Simulation summary

transition-state theory with Eckart tunneling on PW6B95-D3(BJ)//ωB97X-D3(BJ) run on the gas-phase silylation RhCl(PF3)2 + Si2H6 → Rh(SiH3)(PF3)2 + SiH3Cl (remark: not checked against measurements; in ωB97M-V at 300 °C it's limited by collisions, so only an upper bound; a far lower saddle may exist; overstated, as the saddle lies below the reactants) finished: log₁₀ of the rate coefficient in cm³ molecule⁻¹ s⁻¹ at 100 °C in the high-pressure limit = -9.5, log₁₀ of the rate coefficient in cm³ molecule⁻¹ s⁻¹ at 200 °C in the high-pressure limit = -9.5, log₁₀ of the rate coefficient in cm³ molecule⁻¹ s⁻¹ at 300 °C in the high-pressure limit = -9.4, log₁₀ of the rate coefficient in cm³ molecule⁻¹ s⁻¹ at 400 °C in the high-pressure limit = -9.5
transition-state theory with Eckart tunneling on PBE0-D3(BJ)//ωB97X-D3(BJ) run on gas-phase silylation Pt(acac)2 + SiH4 → Pt(SiH3)(acac) + Hacac, Hacac: acetylacetone (enol), acac: acetylacetonate (remark: not checked against measurements; a far lower saddle may exist) finished: log₁₀ of the rate coefficient in cm³ molecule⁻¹ s⁻¹ at 100 °C in the high-pressure limit = -27.0, log₁₀ of the rate coefficient in cm³ molecule⁻¹ s⁻¹ at 200 °C in the high-pressure limit = -23.8, log₁₀ of the rate coefficient in cm³ molecule⁻¹ s⁻¹ at 300 °C in the high-pressure limit = -21.7, log₁₀ of the rate coefficient in cm³ molecule⁻¹ s⁻¹ at 400 °C in the high-pressure limit = -20.2